Co5 Fe1 O12 [C2/m, monoclinic] by r2SCAN+U+rVV10 => net spin moment 0.17 μ_B/atom